Calculated properties

Within r2SCAN, Ti2Sn (P21/m) is found to have a formation energy per atom of -0.34 eV per atom.